Simulation summary

Calculations on a surface Si atom (bonded to 3 Si, and to Ti of the adsorbate; 0.1 Å below the adsorbate-free surface's top heavy atom; one of 2 alike) beside intact adsorbed Ti(NMe2)4 on bare Si(100) p(2×2) surface with tilted dimers (coverage 0.85 per nm²) with r2SCAN on r2SCAN+rVV10 geometries (remark: partly dissociated, with a bond stretched by over 18%) yield a ground-state Bader charge of Si of -0.04 e and a final-state partial charge on Si from Bader analysis, including the charge of the core hole of -1.30 e. With r2SCAN+rVV10, we obtain for the band of the Si-H stretch of SiH3 bonded to Si (2 modes per cell) at the reacting site after the step Si2H6(g) → Si2H5* + H* (at two bonded surface atoms (bare Ge and bare Ge)) on otherwise H-passivated (110) surface of Ge (1.4 nm² cell) (remark: the product may have lower forms) a harmonic band position averaged over modes with intensities as weights of 2198 cm⁻¹, an anharmonic vibrational frequency in the Morse approximation of 2120 cm⁻¹ and a harmonic wavenumber after deuteration (H → D) of 1574 cm⁻¹. Calculations on the reaction [C2H5O]* + MoOCl4 → Cl* + [C2H5O]MoOCl3 at a full inhibitor layer of ethanol (bound by EtOH + OH* → C2H5O* + H2O; 3.4 per nm²) on a-SiO$_{2}$ (4.1 OH/nm²) (1.45 nm² cell) with r2SCAN+rVV10 (remark: not checked against measurements; one patch of a glass that a learned potential made; the slab has a lower form) yield an adsorbed-product state energy with respect to the isolated reactants of -0.45 eV and a reaction energy from the separated reactants to the separated products of 0.06 eV. With harmonic transition-state theory on optB88-vdW//rev-vdW-DF2, we obtain for the reaction CH4* → CH3* + H* on Ru(10-11) (remark: the same calculation in rev-vdW-DF2 missed its lab check on barriers) a 200 °C forward rate constant, log10(k/s⁻¹) of 6.1, a 300 °C forward rate constant, log10(k/s⁻¹) of 7.1, a 400 °C forward rate constant, log10(k/s⁻¹) of 7.7, a log10 of the reverse reaction rate per site in s⁻¹ at unit coverages and 300 °C of 4.0 and a reactive sticking coefficient at 300 °C (log10) of -4.4. Calculations on an H atom (neighbours Zn at 1.69 Å (which has 4 O), Ga at 2.10 Å (4 O); nearest O at 2.20 and 2.25 Å) with the most spin in its sphere at interstitial H (charge 0; as H on metal; nearest metals Zn at 1.7 Å, Ga at 2.1 Å, Zn at 2.8 Å, Ga at 3.2 Å and In at 3.4 Å) in amorphous InGaZnO4 (cooled at 3 K/ps) with r²SCAN (remark: a learned potential made the glass; this form is never the stable one in HSE06) yield a spin-up minus spin-down s-electron count in the atomic PAW sphere of 0.227 electrons. Calculations on one NH3 molecule on free-standing graphene with a six-atom hole (one ring) with rev-vdW-DF2 on r2SCAN+rVV10 geometries (remark: r2SCAN+rVV10 missed its lab check on the few such cases measured; the molecule can also react with the sheet) yield an E$_{ads}$ (physisorption, negative = bound) of -0.193 eV. With r²SCAN, we obtain for a suspended 1.56 nm diameter [0001]-oriented nanowire of MoP in #187 (42 atoms per repeat, as Mo21P21, 300 K, current along the wire) (remark: not checked against measurements; magnetic here, unlike the bulk, perhaps spuriously; functionals differ widely on its moments; its moments gain little, and may vanish with more k-points; the k-mesh may miscount a channel) a Sharvin conductance of 10.2 G₀, an area-specific ballistic conductance G$_{bal}$/A of 0.414 ×10¹⁵ S/m², a bulk-normalized ballistic conductance per area of 0.563, a relative conductivity σ/σ$_{bulk}$ (constant-τ approximation, same τ for both) of 0.253 and a percentage of ballistic conductance carried by majority-spin electrons of 52 %. Calculations on the reaction Os(OH)$_{4}$(g) → Os(OH)$_{3}$(g) + OH(g) with CCSD(T)//ωB97X-D3(BJ) (remark: not checked against measurements; a ground state's spin is unsure) yield a D_0 of 3.16 eV. Calculations on Hf$_{0.5}$Zr$_{0.5}$O$_{2}$:La (Pca2₁, 6.25% cation-site substitution, 1.56% of O sites vacant for charge balance) (clamped to the polar phase's (111) plane at -1% biaxial strain, in its own lowest orientation, one quasi-random Hf15Zr15La2O63 cell) with HSE06 on r2SCAN+rVV10 geometries (remark: not checked against measurements) yield a HOMO offset relative to the polar Pca2_1 film, with levels aligned at the anions of 0.00 eV and an E$_{CBM}$ − E$_{CBM}$(polar Pca21 film), aligned at the anions of 0.00 eV. Calculations on the fcc Cu(111) – a-TaN – fcc Cu(111) junction, a-TaN melt-quenched and about 10 Å thick (the lowest in energy of 3 small samples, listed from the bottom up, close-packed rows parallel, the two leads aligned) with RPBE (remark: the same calculation in r2SCAN missed its lab check; a learned potential made the glass) yield a lowest unrelaxed work of separation among the cuts of 2.06 J/m^2, a relaxed W$_{sep}$ at the weakest rigid cut of 1.49 J/m^2, an unrelaxed work of separation of the lower Cu/TaN interface of 3.04 J/m^2 and an unrelaxed work of separation of the TaN/upper Cu interface of 2.06 J/m^2. With r2SCAN on r2SCAN+rVV10 geometries, we obtain for a Mo atom (in C5MoO5; bonded to 5 C, and to O of the surface) of the adsorbed product of the step Mo(CO)6 → Mo(CO)5* + CO on surface-hydroxylated m-HfO$_{2}$($\bar{1}$11) (2.3 OH_t and 2.3 OH_br per nm²) (coverage 0.76 per nm²) (remark: the product may have lower forms) a ground-state Bader charge of Mo of 1.45 e, a final-state partial charge on Mo from Bader analysis, including the charge of the core hole of 1.18 e and an adsorbate's uptake of Bader electrons in response to core ionisation (overstates the charge transfer) of 0.17. With ωB97M-V//ωB97X-D3(BJ), we obtain for gaseous AlOCl (name: chlorooxoaluminium) a proportion of O 2p character in the vertically ionised molecular orbital of 87 %, a proportion of Al 3p character in the vertically ionised molecular orbital of 9 % and an RMS radius of the orbital vacated by vertical ionization of 1.1 Å. Calculations on Sr-doped monoclinic Hf$_{0.5}$Zr$_{0.5}$O$_{2}$ (P21/c) with Sr on 3.12% of cation sites and charge-compensating vacancies on 1.56% of O sites (stress-free, one quasi-random Zr16Hf15SrO63 cell) with r2SCAN+rVV10 yield an average Bader charge of Sr of 1.59 e, an average Bader charge of Hf of 2.72 e, an average Bader charge of Zr of 2.68 e and an average Bader charge of O of -1.35 e. Calculations on CH$_{3}$CHC(CH)CHCHCH on the Si-terminated (111) surface of CoSi$_{2}$ with rev-vdW-DF2 (remark: this method missed its lab check) yield a formation energy relative to CH$_{4}$(g) and H$_{2}$(g) of 6.75 eV. With ωB97M-V/SMD//B3LYP-D4 with no outer waters, we obtain for the aqueous conversion of [Cu(C3H2O4)(OH)]²⁻ (T-shaped, singlet, ligand bound by 2 carboxyl O) to [Cu(C3H2O4)(OH)]²⁻ (linear, singlet, ligand bound by 1 carboxyl O) (ligand, in any protonation state: malonate) (remark: not checked against measurements) a ΔG° at 25 °C of -10.1 kJ mol⁻¹. With LAK on r2SCAN geometries, we obtain for an O atom (neighbours In at 2.05 Å (which has 6 O), In at 2.08 Å (4 O), In at 2.16 Å (6 O); 2.49 Å from the defect) at an O vacancy holding two H (charge +1; as two H on metals; the missing O was bonded to 1 In and 3 Zn; nearest metals In at 1.9 Å, Zn at 2.1 Å, Zn at 2.2 Å, Zn at 2.4 Å and In at 3.3 Å) in a-InZnO (In:Zn = 1:3) (remark: a learned potential made the glass; the structure isn't a minimum in HSE06; this form is never the stable one in HSE06) a spin-up minus spin-down s-electron count in the atomic PAW sphere of 0.002 electrons and a l = 1 projected spin population in the atom's PAW augmentation sphere of 0.058 electrons.